First-principles data

According to DFT (r2SCAN), (10-11) cleavage of lithium tantalate (LiTaO3) (R3c, No. 161) (LiNbO3-type structure, a corrugated cut whose sides interlock by 0.60 Å, with O outermost on both sides) (remark: this cut was chosen for its relaxed work, and a flat one may break fewer bonds; on a k-mesh that may miss the band edges) has a calculated E_g with the two halves rigidly pulled apart by 0.15 Å of 4.15 eV, a calculated E_g with the two halves rigidly pulled apart by 0.3 Å of 3.79 eV, a calculated E_g with the two halves rigidly pulled apart by 0.45 Å of 3.45 eV, a calculated E_g with the two halves rigidly pulled apart by 0.6 Å of 3.15 eV, a calculated E_g with the two halves rigidly pulled apart by 0.66 Å of 3.05 eV and a calculated E_g with the two halves rigidly pulled apart by 0.8 Å of 2.86 eV. According to DFT (r2SCAN), (100) cleavage of BZO (BaZrO3) (Pm-3m, No. 221) (cubic perovskite structure, cut between atomic planes 2.10 Å apart, with Zr and O outermost on one side and Ba and O on the other) (remark: on a k-mesh that may miss the band edges) has a calculated E_g with the two halves rigidly pulled apart by 0.15 Å of 3.63 eV, a calculated E_g with the two halves rigidly pulled apart by 0.3 Å of 3.55 eV, a calculated E_g with the two halves rigidly pulled apart by 0.45 Å of 3.48 eV, a calculated E_g with the two halves rigidly pulled apart by 0.6 Å of 3.40 eV, a calculated E_g with the two halves rigidly pulled apart by 0.8 Å of 3.30 eV and a calculated E_g with the two halves rigidly pulled apart by 1.05 Å of 3.21 eV. At the DFT (r2SCAN) level, (311) cleavage of carbon (C) (Fd-3m, No. 227) (cut between atomic planes 0.80 Å apart) (remark: on a k-mesh that may miss the band edges) shows a calculated E_g with the two halves rigidly pulled apart by 0.15 Å of 4.05 eV, a calculated E_g with the two halves rigidly pulled apart by 0.3 Å of 3.04 eV, a calculated E_g with the two halves rigidly pulled apart by 0.45 Å of 1.58 eV, a calculated E_g with the two halves rigidly pulled apart by 0.55 Å of 0.58 eV, a calculated E_g with the two halves rigidly pulled apart by 0.6 Å of 0.10 eV and a calculated E_g with the two halves rigidly pulled apart by 0.8 Å of 0.00 eV. According to DFT (r2SCAN), cleavage fracture on a (111) plane decorated with P_Si substitutional defects in silicon (Si) (Fd-3m, No. 227) (7.8 P per nm² or 1 per primitive cell of the plane, neutral cell, cut between atomic planes 2.36 Å apart, with P in the crystal before cleaving) (remark: on a k-mesh that may miss the band edges) has a calculated bandgap with any defect states taken into account of 0.00 eV. According to HSE06 on r²SCAN geometries, gallium(III) oxide (Ga2O3) (R-3c, No. 167) (corundum-type structure, in shear on (0001) along [1-100], other stresses relaxed) (remark: on a coarse k-mesh that may miss the band edges) has a band gap at the r2SCAN maximum stress of 3.96 eV. According to HSE06 on r²SCAN geometries, an ordered substitutional alloy with Ge occupying 1/8 of the In sites in indium(III) phosphide (InP) (F-43m, No. 216) (neutral In7GeP8 cell of symmetry F-43m, in tension along [111], other stresses relaxed) (remark: on a coarse k-mesh that may miss the band edges) has a band gap at the r2SCAN peak stress (highest occupied to lowest unoccupied level, zero if the solute adds carriers) of 0.00 eV. According to r²SCAN+rVV10, cleavage on the (0001) plane of ZrS2 (P-3m1) (1T polytype, cut between atomic planes 2.97 Å apart, with S outermost on both sides) (remark: on a k-mesh that may miss the band edges) has a calculated E_g with the two halves rigidly pulled apart by 1.05 Å of 1.34 eV, a calculated E_g with the two halves rigidly pulled apart by 1.4 Å of 1.37 eV, a calculated E_g with the two halves rigidly pulled apart by 1.9 Å of 1.40 eV, a calculated E_g with the two halves rigidly pulled apart by 2.6 Å of 1.42 eV and a calculated E_g with the two halves rigidly pulled apart by 3.6 Å of 1.42 eV. At the DFT (r2SCAN) level, indium(III) arsenide (InAs) (F-43m, No. 216) (in uniaxial strain normal to (100), lateral lattice held) (remark: on a coarse k-mesh that may miss the band edges) shows a band gap at the r2SCAN maximum stress of 0.00 eV. At the DFT (r2SCAN) level, cleavage fracture along a (110) sheet of H_i defects in gallium(III) arsenide (GaAs) (F-43m, No. 216) (4.4 H per nm² or 1 per primitive cell of the plane, neutral cell, cut between atomic planes 2.00 Å apart, with Ga and As outermost on both sides) (remark: the guests' form in the crystal is probably only metastable; on a k-mesh that may miss the band edges) shows a calculated E_g with the two halves rigidly pulled apart by 0.25 Å of 0.00 eV, a calculated E_g with the two halves rigidly pulled apart by 0.45 Å of 0.00 eV, a calculated E_g with the two halves rigidly pulled apart by 0.65 Å of 0.00 eV, a calculated E_g with the two halves rigidly pulled apart by 0.9 Å of 0.00 eV, a calculated E_g with the two halves rigidly pulled apart by 1.4 Å of 0.00 eV and a calculated E_g with the two halves rigidly pulled apart by 2.2 Å of 0.00 eV. According to DFT (r2SCAN), germanium monotelluride (GeTe) (R3m, No. 160) (polar rhombohedral structure, in shear on (11-20) along [-1101], other stresses relaxed) (remark: on a k-mesh that may miss the band edges) has a calculated band-gap energy under 0% shear deformation of 0.59 eV, a calculated band-gap energy under 1.4% shear deformation of 0.53 eV, a calculated band-gap energy under 3.5% shear deformation of 0.44 eV and a calculated band-gap energy under 5.2% shear deformation of 0.44 eV. According to PBEsol on rescaled r²SCAN geometries, a free-standing [100] NW (diameter 0.79 nm) of rhodium silicide (RhSi) (Pnma, No. 62) (20 atoms per repeat, as Rh10Si10) (remark: partly reconstructed from the ideal cut) has a calculated electronic band gap of 0.17 eV. At the DFT (r2SCAN) level, cleavage on the (01-11) plane of Al2O3 (R-3c) (corundum-type structure, a corrugated cut whose sides interlock by 0.44 Å, with O outermost on both sides) (remark: this cut was chosen for its relaxed work, and a flat one may break fewer bonds; on a k-mesh that may miss the band edges) shows a calculated E_g with the two halves rigidly pulled apart by 0.15 Å of 6.93 eV, a calculated E_g with the two halves rigidly pulled apart by 0.3 Å of 6.55 eV, a calculated E_g with the two halves rigidly pulled apart by 0.45 Å of 6.06 eV, a calculated E_g with the two halves rigidly pulled apart by 0.6 Å of 5.53 eV, a calculated E_g with the two halves rigidly pulled apart by 0.8 Å of 4.82 eV and a calculated E_g with the two halves rigidly pulled apart by 1.05 Å of 3.99 eV. At the DFT (r2SCAN) level, quicklime (CaO) (Fm-3m, No. 225) (in tension along [110], other stresses relaxed) (remark: past the first instability in r2SCAN; on a coarse k-mesh that may miss the band edges) shows a band gap at the r2SCAN maximum stress of 2.79 eV. At the DFT (r2SCAN) level, (010) cleavage of hafnia (HfO2) (Pca2_1, No. 29) (polar orthorhombic structure, axes b < c < a, cut between atomic planes 0.71 Å apart, with O outermost on both sides) (remark: on a k-mesh that may miss the band edges) shows a calculated E_g with the two halves rigidly pulled apart by 0.15 Å of 4.58 eV, a calculated E_g with the two halves rigidly pulled apart by 0.3 Å of 4.26 eV, a calculated E_g with the two halves rigidly pulled apart by 0.45 Å of 4.03 eV, a calculated E_g with the two halves rigidly pulled apart by 0.6 Å of 3.87 eV, a calculated E_g with the two halves rigidly pulled apart by 0.8 Å of 3.75 eV and a calculated E_g with the two halves rigidly pulled apart by 1.05 Å of 3.67 eV. At the HSE06 on r²SCAN geometries level, aluminum arsenide (AlAs) (F-43m, No. 216) (under a constant hydrostatic pressure of 4 GPa, in tension along [100], other stresses relaxed, stress and strain counted from the hydrostatic state) (remark: past the first instability in r2SCAN; on a coarse k-mesh that may miss the band edges) shows a band gap at the r2SCAN maximum stress of 0.00 eV. In experiments on P (bulk phosphorene (black phosphorus)), the band gap is 0.3 eV (298 K, bulk). At the r²SCAN+rVV10 level, phosphorus (P) (Cmce, No. 64) (black-phosphorus-type structure, axes a < c < b) (remark: on a k-mesh that may miss the band edges) shows a calculated electronic band gap of 0.01 eV. According to HSE06 on r²SCAN geometries, TiO2 (I41/amd) (anatase structure, in shear on (010) along [100], other stresses relaxed) (remark: past the first instability in r2SCAN; on a coarse k-mesh that may miss the band edges) has a band gap at the r2SCAN maximum stress of 3.04 eV. At the DFT (r2SCAN) level, (111) cleavage of aluminum nitride (AlN) (F-43m, No. 216) (cut between atomic planes 1.89 Å apart, with Al outermost on one side and N on the other) (remark: on a k-mesh that may miss the band edges) shows a calculated E_g with the two halves rigidly pulled apart by 1.4 Å of 0.16 eV, a calculated E_g with the two halves rigidly pulled apart by 1.9 Å of 0.00 eV, a calculated E_g with the two halves rigidly pulled apart by 2.6 Å of 0.00 eV and a calculated E_g with the two halves rigidly pulled apart by 3.6 Å of 0.00 eV. At the DFT (r2SCAN) level, an ordered substitutional alloy with B occupying 1/8 of the Ga sites in gallium(III) nitride (GaN) (P6_3mc, No. 186) (wurtzite structure, neutral Ga7BN8 cell of symmetry P3m1, in tension along [0001], other stresses relaxed) (remark: on a k-mesh that may miss the band edges) shows a calculated E_LUMO − E_HOMO at tensile strain ε = 8.1% (0 in case of carrier doping by the impurity) of 1.76 eV, a calculated E_LUMO − E_HOMO at tensile strain ε = 8.4% (0 in case of carrier doping by the impurity) of 1.75 eV, a calculated E_LUMO − E_HOMO at tensile strain ε = 8.8% (0 in case of carrier doping by the impurity) of 1.75 eV and a calculated E_LUMO − E_HOMO at tensile strain ε = 10% (0 in case of carrier doping by the impurity) of 1.72 eV. According to DFT (r2SCAN), an ordered substitutional alloy with Sn occupying 1/8 of the Ge sites in germanium (Ge) (Fd-3m, No. 227) (neutral Ge7Sn cell of symmetry P-43m, in shear on (111) along [11-2], other stresses relaxed) (remark: on a coarse k-mesh that may miss the band edges) has a band gap at the r2SCAN peak stress (highest occupied to lowest unoccupied level, zero if the solute adds carriers) of 0.00 eV. According to DFT (r2SCAN), (100) cleavage of scandium mononitride (ScN) (Fm-3m, No. 225) (cut between atomic planes 2.25 Å apart, with Sc and N outermost on both sides) (remark: on a k-mesh that may miss the band edges) has a calculated E_g with the two halves rigidly pulled apart by 0.15 Å of 0.39 eV, a calculated E_g with the two halves rigidly pulled apart by 0.3 Å of 0.37 eV, a calculated E_g with the two halves rigidly pulled apart by 0.45 Å of 0.36 eV, a calculated E_g with the two halves rigidly pulled apart by 0.6 Å of 0.35 eV, a calculated E_g with the two halves rigidly pulled apart by 0.8 Å of 0.34 eV and a calculated E_g with the two halves rigidly pulled apart by 1.05 Å of 0.34 eV.